DFT results

1. S9 Se1 Sn5, 2D sheet, +2% in-plane biaxial strain: GGA-PBEsol harmonic mean of the directional hole effective masses 0.450 m_0, energy difference ΔE with respect to the unstrained lattice 8.120 meV/atom, avg. in-plane σ2D (tension > 0) 1.653 N/m
2. Ca1 P2 Zn2 in P-3m1, no. 164, +1.5% biaxial strain parallel to (11-20), zero out-of-plane strain: GGA-PBEsol harmonic mean of the directional hole effective masses 0.216 m_0, energy difference ΔE with respect to the unstrained lattice 4.153 meV/atom, mean in-plane stress σ∥ (positive = tensile) 2.526 GPa
3. chalcopyrite MgSiN2, uniaxial strain ε = +0.5% along [001]: GGA-PBEsol harmonic mean of the directional hole effective masses 1.434 m_0, energy difference ΔE with respect to the unstrained lattice 0.062 meV/atom, uniaxial stress (tension positive) 0.384 GPa
4. Cu1 Ga1 S2 in P63/mmc, no. 194: PBE+U harmonic mean of the directional hole effective masses 0.622 m_0; vs measured: Cu1 Ga1 S2 (phase not stated): hole mass = 0.69 m_e (average)
5. Ga2 In1 O6 Sc1 in R3, no. 146, under biaxial strain of +1.6% in the (0001) plane: GGA-PBEsol (remark: doubtful) harmonic mean of the directional hole effective masses 2.281 m_0
6. Al1 I4 Li1 in I41md, no. 109: PBE+D3(BJ) (remark: doubtful) harmonic mean of the directional hole effective masses 1.694 m_0
7. PtAs2 in C2/c: GGA-PBEsol (remark: doubtful) harmonic mean of the directional hole effective masses 0.962 m_0
8. Ge6SSe2Te3 in C2: optB88-vdW (remark: doubtful: the gap is so narrow that the bands may be inverted) harmonic mean of the directional hole effective masses 0.093 m_0
9. Al2 As1 Ga2 Sb3 in C2, no. 5: PBE+D3 harmonic mean of the directional hole effective masses 0.068 m_0
10. demicheleite-(Br) (BiSBr), [010] axis strained by +3.6%, remaining dimensions unchanged: r2SCAN+D3(BJ) (remark: doubtful) harmonic mean of the directional hole effective masses 1.232 m_0
11. CaPbSn2O6 in P4mm: GGA-PBEsol (remark: doubtful) harmonic mean of the directional hole effective masses 1.481 m_0
12. Hf1 N8 Si4 Zr1 in Pm, no. 6: GGA-PBEsol (remark: doubtful) harmonic mean of the directional hole effective masses 1.943 m_0
13. Ge3 O8 Si1 in Cmmm, no. 65: AM05 harmonic mean of the directional hole effective masses 1.341 m_0
14. Al2 As1 Ga1 Sb2 in P3m1, no. 156: AM05 harmonic mean of the directional hole effective masses 0.127 m_0
15. SnSi5C6 in P3m1: GGA-PBEsol harmonic mean of the directional hole effective masses 0.612 m_0
16. KLaZr2O6 in P4/mmm: AM05 (remark: doubtful) harmonic mean of the directional hole effective masses 1.594 m_0
17. Al2 As1 Ga1 P2 in P3m1, no. 156, under biaxial strain of +3% in the (10-10) plane: DFT-LDA harmonic mean of the directional hole effective masses 0.169 m_0
18. O6 Si2 Sn1 Zn1 in C2/c, no. 15, under biaxial strain of +1.5% in the (100) plane: GGA-PBEsol (remark: doubtful) harmonic mean of the directional hole effective masses 5.079 m_0
19. Sn3GeO8 in Pmmm: r²SCAN harmonic mean of the directional hole effective masses 1.574 m_0
20. Ge3 N8 Si3 in C2, no. 5, [001] axis strained by -4.5%, remaining dimensions unchanged: GGA-PBEsol (remark: doubtful) harmonic mean of the directional hole effective masses 1.277 m_0, energy difference ΔE with respect to the unstrained lattice 23.16 meV/atom
21. Al3 As1 Ga1 P3 in R3m, no. 160, [0001] axis strained by +3%, remaining dimensions unchanged: DFT-LDA harmonic mean of the directional hole effective masses 0.280 m_0
22. Ba2 Bi1 O6 Ta1 in Pmm2, no. 25, uniaxial strain ε = +3% along [001]: AM05 (remark: doubtful) harmonic mean of the directional hole effective masses 1.097 m_0
23. Cd1 Mg3 S3 Te1 in P3m1, no. 156, under biaxial strain of +2% in the (0001) plane: GGA-PBEsol harmonic mean of the directional hole effective masses 0.478 m_0, energy difference ΔE with respect to the unstrained lattice 4.825 meV/atom, mean in-plane stress σ∥ (positive = tensile) 1.529 GPa
24. I2 S1 Sb2 Se1 in Pmn21, no. 31, [010] axis strained by +2.4%, remaining dimensions unchanged: PBE+D3(BJ) (remark: doubtful) harmonic mean of the directional hole effective masses 2.011 m_0
25. Cl5 F3 Mg4 in P-43m, no. 215: r²SCAN (remark: doubtful) harmonic mean of the directional hole effective masses 0.785 m_0
26. stolzite (PbWO4), at 6 gigapascals: r2SCAN+rVV10 harmonic mean of the directional hole effective masses 1.239 m_0
27. S1 Te1 W1 in R3m, no. 160: vdW-DF-cx harmonic mean of the directional hole effective masses 0.811 m_0
28. Cd1 Hg2 Mg2 Te5 in I-4m2, no. 119: DFT-LDA harmonic mean of the directional hole effective masses 0.149 m_0, shear modulus (VRH average) 13.76 GPa, Hill-averaged Young's modulus 37.31 GPa, elastic stiffness constant C11 67.00 GPa, elastic stiffness constant C12 26.54 GPa
29. Al1 In1 O3 in R-3c, no. 167: DFT-LDA harmonic mean of the directional hole effective masses 2.005 m_0
30. Al5 N1 P4 in Imm2, no. 44, uniaxial strain ε = +1.6% along [010]: PBE+D3 harmonic mean of the directional hole effective masses 0.437 m_0, energy difference ΔE with respect to the unstrained lattice 2.088 meV/atom, uniaxial stress (tension positive) 2.270 GPa
31. Al5 Ga1 N6 in P4/mmm, no. 123: MS2 (remark: doubtful) harmonic mean of the directional hole effective masses 0.573 m_0
32. O5 Sb1 Ta1 in Amm2, no. 38: DFT-LDA harmonic mean of the directional hole effective masses 2.001 m_0